First-principles data

Crystal  Space group  Method  Remark  net magnetization [μ_B/atom]
BiMoO$_{4}$  Pna2$_{1}$  r2SCAN  the magnetic order is undecided  0.15
Sc$_{5}$Sb$_{4}$S  I4/m  r2SCAN  -  0.00
Th$_{4}$N  Pm$\bar{3}$m  r2SCAN  -  0.00
Mg$_{2}$NbN$_{3}$  Cmc2$_{1}$  r2SCAN  -  0.00
CsGaS$_{3}$  P2$_{1}$/c  r2SCAN  -  0.00
YCo$_{2}$B$_{2}$C  I4/mmm  PBEsol  -  0.00
Zn2TeS  I-42d  HSE06  -  0.00
LiTi$_{4}$O$_{8}$  F$\bar{4}$3m  r2SCAN  -  0.00
Nd$_{2}$Zn$_{6}$Ge$_{3}$  P$\bar{6}$2m  r2SCAN  4f moments left out  0.00
Ca$_{5}$Al$_{2}$Bi$_{6}$  Pbam  r2SCAN+rVV10  -  0.00
NiSc$_{7}$Br$_{12}$  R$\bar{3}$  r2SCAN  the magnetic order is undecided  0.05
BaSF  C2/m  r2SCAN  -  0.00